DFT results

* Bi2O2Se (#139), [001], [100] shear strain component = +1.5%: LDA energy relative to the unstrained cell 0.294 meV/atom, shear stress 0.339 GPa
* TaPtCoZn (#216): PET-OMat-S (machine-learned potential) (remark: not the ground state) shear modulus (Hill average) 49.50 GPa, Young's modulus (Hill average) 137.1 GPa, elastic constant C11 220.9 GPa, elastic constant C12 187.7 GPa, elastic constant C44 98.65 GPa, Poisson's ratio (Hill average) 0.385
* Sc2AsSe (#59): PBEsol calculated band gap 0.0 eV
* ordered Cu2Si0.5Ge0.5S3 (#1): r2SCAN hole mass (harmonic mean over directions) 0.504 m_e